Simulation summary

Calculations on GdH₂I₄La [#12] with HSE06+D3(BJ) (remark: doubtful: it includes the strain energy of another functional's geometry) yield an enthalpy of formation of -1.68 eV per atom.

Calculations on O₆Sc₂SnZn [#146] with MACE-MPA-0 (machine-learned potential) yield an enthalpy of formation of -2.65 eV per atom.

Calculations on Y3NiIn5 [P-62m] with DFT-LDA (remark: doubtful: it includes the strain energy of another functional's geometry) yield an enthalpy of formation of -0.60 eV per atom.

Calculations on Pt2PdMn3 [P3m1] with HSE (remark: not the ground state) yield an enthalpy of formation of -0.32 eV per atom.

With RPA@r²SCAN, we obtain for V₅W₃ [#123] an enthalpy of formation of -0.02 eV per atom.

With PET-OMat-S (machine-learned potential), we obtain for NiRuSi₃Ta [#160] an enthalpy of formation of -0.35 eV per atom.

Calculations on CdMgNSc [#160] with PET-OMAD-S (machine-learned potential) yield an enthalpy of formation of -0.19 eV per atom.

Calculations on Mo₃Nb₂Ta [#139] (I4/mmm order with 56% unlike pairs) with r²SCAN+SOC (remark: doubtful: it includes the strain energy of another functional's geometry) yield an enthalpy of formation of -0.16 eV per atom.

With r²SCAN, we obtain for MgCrRh4Ga2 [P4/mmm] an enthalpy of formation of -0.63 eV per atom.

Calculations on ClHgI₃In₂Pb [#1] (P1 order with 40% unlike pairs) with MACE-MPA-0 (machine-learned potential) yield an enthalpy of formation of -0.69 eV per atom.

With HSE, we obtain for Al₃LaPd₄ [#166] (remark: doubtful: it includes the strain energy of another functional's geometry) an enthalpy of formation of -1.03 eV per atom.

Calculations on Ir₃Ni [#166] with MACE-MPA-0 (machine-learned potential) yield an enthalpy of formation of 0.03 eV per atom.